First-principles data

With r²SCAN, we obtain for a (010)-oriented surface of Nb5B6 in Cmmm, #65 a surface energy of 3.4 J/m2. Calculations on a (100)-oriented surface of antiperovskite Cr3GaN (nonmagnetic calculation) with GGA-PBEsol yield a surface energy of 2.3 J/m2. With r²SCAN, we obtain for a (011)-oriented surface of Cu2SnTe3 in Imm2, #44 a surface energy of 0.4 J/m2. Calculations on the (0001) surface of GaGeSe in R-3m with r2SCAN+rVV10 yield a surface energy of 0.1 J/m2. Calculations on the (10-11) surface of Ge4Te3S in R3m with r2SCAN+rVV10 yield a surface energy of 0.3 J/m2. With r²SCAN, we obtain for the (321) surface of ZrTa2Al4 in I4/mmm a surface energy of 2.3 J/m2. Calculations on a (311)-oriented surface of C15 NdIr2 with GGA-PBEsol yield a surface energy of 2.1 J/m2. Calculations on the (10-10) surface of La2Ir7 in R-3m with r²SCAN yield a surface energy of 1.8 J/m2. Calculations on a (110)-oriented surface of α-lead dioxide in Pbcn, #60 with r2SCAN+rVV10 yield a surface energy of 1.1 J/m2. With r2SCAN+rVV10, we obtain for the (100) surface of cubic SrTiO3 in Pm-3m a surface energy of 1.5 J/m2. Calculations on a (1-10)-oriented surface of Mn2Al13 in P-1, #2 with r²SCAN yield a surface energy of 1.2 J/m2. Calculations on a (100)-oriented surface of ordered Mg0.5Cd0.5S in P-4m2, #115 with r²SCAN yield a surface energy of 0.6 J/m2. Calculations on a (100)-oriented surface of Sc16WMo7O48 in Fmmm, #69 with r²SCAN yield a surface energy of 0.9 J/m2. Calculations on a (01-15)-oriented surface of strontium arsenate in R-3m, #166 with r²SCAN yield a surface energy of 0.8 J/m2. With r²SCAN, we obtain for a (110)-oriented surface of L12 MgPt3 a surface energy of 1.8 J/m2. With r2SCAN+rVV10, we obtain for the (010) surface of CdBeSe2 in Pna21 a surface energy of 0.5 J/m2. Calculations on a (11-26)-oriented surface of La4Ti3O12 in R-3, #148 with r²SCAN yield a surface energy of 1.1 J/m2. Calculations on a (11-3)-oriented surface of BiScS2 in P21/m, #11 with r²SCAN yield a surface energy of 0.4 J/m2. Calculations on a (100)-oriented surface of Pd7Se4 in P21212, #18 with r²SCAN yield a surface energy of 0.9 J/m2. With r²SCAN, we obtain for a (301)-oriented surface of Ta11V4 in P42/mnm, #136 a surface energy of 2.9 J/m2. Calculations on a (110)-oriented surface of Heusler Cu2MnSn with r²SCAN yield a surface energy of 1.0 J/m2. With r²SCAN, we obtain for a (102)-oriented surface of Ga4SnSb2Se in I-42m, #121 a surface energy of 0.6 J/m2. With r²SCAN, we obtain for a (001)-oriented surface of C16 Zr2Ni in I4/mcm, #140 (nonmagnetic calculation) a surface energy of 2.0 J/m2. Calculations on a (33-1)-oriented surface of HgZn2Te3 in Cc, #9 with r2SCAN+rVV10 yield a surface energy of 0.4 J/m2. Calculations on a (105)-oriented surface of Sc5As4S in Immm, #71 with r²SCAN yield a surface energy of 0.7 J/m2. Calculations on a (210)-oriented surface of barium sulfate in Pnma, #62 with r²SCAN yield a surface energy of 0.4 J/m2. With r²SCAN, we obtain for a (10-10)-oriented surface of ZnTi3N2 in P63/mmc, #194 a surface energy of 1.7 J/m2. Calculations on the (110) surface of Be8PbSn7As12P4 in P1 with r²SCAN (remark: perhaps lowered by a distortion) yield a surface energy of 0.9 J/m2. Calculations on a (21-30)-oriented surface of ruthenium monoboride in P-6m2, #187 with r²SCAN yield a surface energy of 3.1 J/m2. With r²SCAN, we obtain for a (10-11)-oriented surface of MgBe2P2 in P-3m1, #164 a surface energy of 0.6 J/m2. With r2SCAN+rVV10, we obtain for the (2-10) surface of CaSi2B2O8 in P-1 a surface energy of 1.1 J/m2. With r²SCAN, we obtain for a (321)-oriented surface of Mg4Ag3Sn in Im-3m, #229 a surface energy of 0.8 J/m2.